Task: estimate the PET-MAD-S 1.6 (machine-learned potential) result for the As(V) defect in D022 VAl3 (substitution level 1/9).
Answer: energy of substitution 3.33 eV